We ran rev-vdW-DF2 on the hafnium zirconium indium nitride HfZrInN (P-3m1) and found that its density of states within about 0.2 eV of the Fermi energy is 0.384 states/eV per atom. When the zirconium molybdenum titanium silicide ZrMoTi2Si4 (Pm) is calculated with HISS, the density of states within about 0.2 eV of the Fermi energy is 0.350 states/eV per atom.